compound & symmetry & functional & density [g/cm³] & energy above competing phases [meV/atom] \\
\hline
Sr3HoRhO6 & R-3c & r2SCAN+rVV10 & 6.76 & -62 \\